DFT results

## stannite-type Cu2GeHgS4, point defect Mn(Cu), on 1 of 8 sublattice sites
AM05 results
remark: doubtful: the moment doesn't fit the electron count, so bands are partly filled on this k-mesh
total spin magnetic moment of the cell: 4.515 μB
maximum atom-resolved spin moment: 4.237 μB

## AmCO5Rb (P63/mmc), neutral point defect V(O) (4-fold site), periodic cell with 48 atoms
DFT-r2SCAN results
total spin magnetic moment of the cell: 26 μB
maximum atom-resolved spin moment: 5.793 μB

## cadmium gallate (CdGa2O4) (P-42m), neutral point defect V(Cd), periodic cell with 28 atoms
PBEsol+SOC results
total spin magnetic moment of the cell: 2 μB
maximum atom-resolved spin moment: 0.378 μB
maximum on-site orbital magnetic moment (absolute value): 0.001 μB

## tin disulfide (SnS2) (R-3m), point defect Mn(Sn) (site 2 of 2), on 1 of 12 sublattice sites
r2SCAN+rVV10 results
total spin magnetic moment of the cell: 3 μB
maximum atom-resolved spin moment: 3.240 μB

## NaLaSe2 (sodium lanthanum selenide) (R-3m), neutral point defect V(Se), periodic cell with 52 atoms
DFT-r2SCAN results
remark: doubtful: the moment doesn't fit the electron count, so bands are partly filled on this k-mesh
total spin magnetic moment of the cell: 1.071 μB
maximum atom-resolved spin moment: 0.070 μB

## CaMnF6 (calcium manganese fluoride) (Fm-3m), point defect Fe(Mn), on 1 of 4 sublattice sites
DFT-r2SCAN results
total spin magnetic moment of the cell: 13 μB
maximum atom-resolved spin moment: 3.493 μB

## B3Ca4O10Pr (Cm), neutral point defect V(B) (site 1 of 2), periodic cell with 36 atoms
DFT-PBEsol results
total spin magnetic moment of the cell: 3 μB
maximum atom-resolved spin moment: 1.496 μB

## BeCd2Zn5Te8 (beryllium cadmium zinc telluride) (R3m), neutral point defect Te(Cd) (site 2 of 2), periodic cell with 48 atoms
DFT-PBEsol results
total spin magnetic moment of the cell: 2 μB
maximum atom-resolved spin moment: 0.604 μB

## ordered Ga0.125Al0.875N (Fmm2), neutral point defect V(Al) (site 3 of 4), periodic cell with 48 atoms
DFT-PBEsol results
remark: doubtful: the moment doesn't fit the electron count, so bands are partly filled on this k-mesh
total spin magnetic moment of the cell: 0.590 μB
maximum atom-resolved spin moment: 0.056 μB

## AsCa3P2 (P-62m), point defect Si(As), on 1 of 6 sublattice sites
DFT-HSE06 results
remark: doubtful
total spin magnetic moment of the cell: 0.500 μB
maximum atom-resolved spin moment: 0.107 μB

## Li2MgMnF6 (lithium magnesium manganese fluoride) (R3), point defect Pb(Li) (site 1 of 2), on 1 of 8 sublattice sites
DFT-PBEsol results
total spin magnetic moment of the cell: 19 μB
maximum atom-resolved spin moment: 4.321 μB

## Sr3VN3 (strontium vanadium nitride) (Cmcm), neutral point defect v(Sr) (site 1 of 2), periodic cell with 28 atoms
GAM results
total spin magnetic moment of the cell: 2.001 μB
maximum atom-resolved spin moment: 0.548 μB